DFT-PBEsol run on Mn substituting for Al at the Σ3 (112)[1-10] symmetric tilt grain boundary in L12 Al3Sc, one solute atom per 1.64 nm² (remark: not checked against measurements) finished: impurity segregation energy at the most favourable site with respect to a substitutional lattice site in bulk Al3Sc (negative = exothermic) = 0.07 eV